DFT results

Cu2AgAu7AlO2 (space group P3m1) | r2SCAN+rVV10 | magnetization M: 0.0 Bohr magnetons per atom
Zr3Po3Cl14 (space group P2) | HSE06+D3 | magnetization M: 0.0 Bohr magnetons per atom
WMoTe4 (space group Pmma) | r2SCAN+D4 | magnetization M: 0.0 Bohr magnetons per atom
Hg2IBr (space group I4mm) | rev-vdW-DF2 | magnetization M: 0.0 Bohr magnetons per atom
Hg2SnSe4 (space group I-4) | r2SCAN+rVV10 | magnetization M: 0.0 Bohr magnetons per atom
BiMgTe2I (space group C2/m) | r²SCAN | magnetization M: 0.0 Bohr magnetons per atom
AcGeBi (space group Cmcm) | r2SCAN+rVV10 | magnetization M: 0.0 Bohr magnetons per atom
CaZrSi2O7 (space group C2) | r²SCAN | magnetization M: 0.0 Bohr magnetons per atom
Nb2O4BrF (space group Cm) | r2SCAN+D4 | magnetization M: 0.0 Bohr magnetons per atom
KCaPt2P2 (space group P-6m2) | GGA-PBE | magnetization M: 0.0 Bohr magnetons per atom
Li3HSe (space group P63/mmc) | r2SCAN+rVV10 | magnetization M: 0.0 Bohr magnetons per atom
TlGaAs2 (space group Pmc21) | r2SCAN+rVV10 | magnetization M: 0.0 Bohr magnetons per atom
Li2BaCdAs2 (space group P21/c) | r2SCAN+rVV10 | magnetization M: 0.0 Bohr magnetons per atom
CsCl-type LaAg (space group Pm-3m) | r²SCAN | magnetization M: 0.0 Bohr magnetons per atom
ZrNi2Pt (space group Cmcm) | r²SCAN | magnetization M: 0.0 Bohr magnetons per atom
Pb2InSe2Br (space group P3m1) | r2SCAN+rVV10 | magnetization M: 0.0 Bohr magnetons per atom